Simulation summary

Compound; Space group; Theory; Result
orthorhombic NaUO₅B; Pbcm; r²SCAN; "electrons per atom (filled shells, O 2p) 4.6; band centre from the valence band top (filled shells, O 2p) -2.52 eV"
tetragonal IrFe₆Ge; P4/mmm; r²SCAN; volume 12.6 Å³ per atom
Zr3PdAl3Si2; P-62m; r²SCAN; "elastic constant (C11) 199 GPa; elastic constant (C12) 106 GPa; elastic constant (C13) 110 GPa; elastic constant (C33) 216 GPa; elastic constant (C44) 98.5 GPa"
monoclinic CoNiLa₃SrO₈; Pm; r2SCAN+U; net moment 0.00 μB per atom